Simulation summary

ScCoAs2 (P4/nmm) / DFT-r2SCAN / real dielectric function ε_1(633 nm): -7.2 / ε_2 at 633 nm: 17
ScMnRu (Imma) / DFT-r2SCAN / real dielectric function ε_1(633 nm): -0.98 / ε_2 at 633 nm: 24
BaMgSn6 (P4/mmm) / DFT-r2SCAN / real dielectric function ε_1(633 nm): -3.3 / ε_2 at 633 nm: 20
Ba2SrPt9 (R-3m) / DFT-r2SCAN / real dielectric function ε_1(633 nm): -5.0 / ε_2 at 633 nm: 23
Ti6AlAs2 (P-62m) / DFT-r2SCAN / real dielectric function ε_1(633 nm): -6.5 / ε_2 at 633 nm: 18
BaSrPtGe (R3m) / r2SCAN+rVV10 / real dielectric function ε_1(633 nm): -5.0 / ε_2 at 633 nm: 7.3
Ca3Pd4Bi2As2 (P-3m1) / DFT-r2SCAN / real dielectric function ε_1(633 nm): 2.8 / ε_2 at 633 nm: 26
MoRh6Pd (P4/mmm) / DFT-r2SCAN / real dielectric function ε_1(633 nm): -25 / ε_2 at 633 nm: 41